{"formula": "Ni2Co3RuSi4", "sg": "P2/m", "xc": "MACE-MPA-0 (machine-learned potential)", "remark": "doubtful: the cell and its end members may not have kept one structure", "E_mix (ref. NiCo2Si2 and NiRu2Si2, both Pmma) [meV atom⁻¹]": 3.591}
{"formula": "NiCoRuSi2", "sg": "Pmma", "xc": "MACE-MPA-0 (machine-learned potential)", "remark": "doubtful: the cell and its end members may not have kept one structure", "E_mix (ref. NiCo2Si2 and NiRu2Si2, both Pmma) [meV atom⁻¹]": 6.522}